DFT results

When a surface Zr atom (bonded to 6 O, and to O of the adsorbate; 1.1 Å below the adsorbate-free surface's top heavy atom) beside the adsorbed product of the step O-H* + MoO2Cl2 → O-MoO2Cl* + HCl on hydroxylated monoclinic ZrO2(001), with 7.5 bridging OH per nm² (coverage 0.93 per nm²) is calculated with r²SCAN on r²SCAN+rVV10 geometries (remark: the product may have lower forms), the atoms-in-molecules (AIM) charge on Zr in the ground state is 2.66 e and the q_Bader(Zr) with the core hole (hole charge included) is 2.72 e.